Calculated properties

Mg3Hg3Se5Te in P3m1
functional: PET-OMAD-S (machine-learned potential)
B0: 45 GPa

SrScSb in P4/nmm
functional: LDA
N(E) within ~0.2 eV of EF: 1.403 states/eV per atom

ordered Cd0.2Zn0.8S0.8Te0.2 in R3m
functional: PET-MAD-S 1.6+D3(BJ) (machine-learned potential)
cell volume per atom: 22 Å³/atom

TiW3S5Te3 in P3m1
functional: r²SCAN+D3(BJ)
formation enthalpy: -0.7 eV/atom